Computed values

r²SCAN+U run on lanthanum europium cobalt hydride (LaEuCoH6) [F-43m] finished: spin wave stiffness D = 28 meV Å², exchange stiffness constant = 1.0 pJ/m
r²SCAN+rVV10 run on Ti2IrTe6 [C2/m], 193Ir Mössbauer spectrum finished: quadrupolar splitting for Ir = 1.59 mm/s, Vzz(Ir) = 10.3 ×10²¹ V/m², iridium electric field gradient (EFG) asymmetry parameter = 0.17
HSE06+SOC run on magnesium sulfide (MgS) [R3m], n-type carriers finished: maximum S²σ/τ at 600 K for abs(S) ≥ 100 μV/K = 4.8 ×10¹⁰ W/(m K² s), maximum S²σ/τ at 900 K for abs(S) ≥ 100 μV/K = 10 ×10¹⁰ W/(m K² s)
HSE06 run on Ga2GeTe [I-42d], F_{Te} center finished: (-1/+1) thermodynamic transition level above the valence band edge = 0.62 eV, (-1/+1) thermodynamic transition level below the conduction band edge = 0.51 eV
HSE06+SOC run on Ca3LaP2N [Immm], holes finished: Seebeck coefficient α for a doping density of 1e+18/cm³ at 600 K = 607 μV/K, Seebeck coefficient α for a doping density of 1e+19/cm³ at 600 K = 410 μV/K, Seebeck coefficient α for a doping density of 1e+20/cm³ at 600 K = 222 μV/K, Seebeck coefficient α for a doping density of 1e+21/cm³ at 600 K = 81 μV/K
r²SCAN+SOC run on barium vanadium sulfide (Ba2VS4) [I4/mmm] finished: magneto-crystalline anisotropy energy density K_MCA = 0.015 MJ/m³, MAE = 0.016 meV per magnetic atom
r2SCAN run on BaPd3Sn2 intermetallic [P6/mmm] finished: visible transmittance T_vis at a film thickness of 10 nm = 33 %
r2SCAN run on CrFe2Ir9 [P4/mmm] finished: Vzz(Fe) = 0.15 ×10²¹ V/m²
r2SCAN run on La8IrPt2 intermetallic [C2/m], 193Ir Mössbauer spectrum finished: quadrupolar splitting for Ir = -2.70 mm/s, Vzz(Ir) = -16.8 ×10²¹ V/m², iridium electric field gradient (EFG) asymmetry parameter = 0.52
r²SCAN+rVV10 run on RbAs [P212121] finished: square root of the per-axis mean-square displacement (MSD) of Rb at 0 K = 0.058 Å, square root of the per-axis mean-square displacement (MSD) of As at 0 K = 0.049 Å
r²SCAN+rVV10 run on LaAuBi intermetallic [P6_3/mmc], 197Au Mössbauer spectrum finished: quadrupolar splitting for Au = -1.28 mm/s, Vzz(Au) = -12.0 ×10²¹ V/m², gold electric field gradient (EFG) asymmetry parameter = 0.00
r2SCAN run on BaIr4In2Sn4 intermetallic [I-42m] finished: Ir quadrupolar coupling magnitude = 211 MHz, highest NQR transition frequency for Ir = 108 MHz
r2SCAN run on CrRh4IrGa2 intermetallic [P4/mmm] finished: Vzz(Ir) = -11.0 ×10²¹ V/m², iridium electric field gradient (EFG) asymmetry parameter = 0.00, Ir quadrupolar coupling magnitude = 217 MHz, highest NQR transition frequency for Ir = 109 MHz
HSE06 run on HfV2O7 [Pa-3], O vacancy, site 24d at 0.06 0.7 0.41 (remark: further charges may be stable) finished: (+1/+2) thermodynamic transition level above the valence band edge = 3.06 eV, (+1/+2) thermodynamic transition level below the conduction band edge = 1.08 eV, (0/+1) thermodynamic transition level above the valence band edge = 3.39 eV, (0/+1) thermodynamic transition level below the conduction band edge = 0.75 eV
r2SCAN run on TiNbPtAl intermetallic [Pmmm] finished: Vzz(Pt) = 21.2 ×10²¹ V/m², platinum electric field gradient (EFG) asymmetry parameter = 0.63
HSE06+SOC run on LaB3O6 [C2/c], n-type carriers finished: Seebeck coefficient α for a doping density of 1e+18/cm³ at 300 K = -682 μV/K, Seebeck coefficient α for a doping density of 1e+19/cm³ at 300 K = -484 μV/K, Seebeck coefficient α for a doping density of 1e+20/cm³ at 300 K = -289 μV/K, Seebeck coefficient α for a doping density of 1e+21/cm³ at 300 K = -116 μV/K